First-principles data

crystal	case	method	remark	result
alpha-Al$_{2}$O$_{3}$	Cu$_{\mathrm{i}}$-Mg$_{\mathrm{Al}}$ associate, charge 0, atom: O with 3 Al at 1.84 to 1.95 Å, 1 Cu at 2.08 Å and 1 Mg at 2.09 Å, 2.1 Å from the defect	r2SCAN	-	ground-state Bader charge of O -1.63 e; Bader charge difference Δq of O (defective minus pristine crystal) 0.05 e
hydroxylated monoclinic HfO2(-111), with 2.3 terminal OH and 2.3 bridging OH per nm²	surface O atom (bonded to Hf, and to W of the adsorbate; accepting an H bond from O; level with the adsorbate-free surface's top heavy atom) beside the adsorbed product of the step O-H* + W(NtBu)2(NMe2)2 → O-W(NtBu)2(NMe2)* + HNMe2, coverage 0.76 per nm²	r2SCAN on r2SCAN+rVV10 geometries	the product may have lower forms	ground-state Bader charge of O -1.16 e; Q$_{Bader}$ of O (final state, incl. core-hole charge) -0.73 e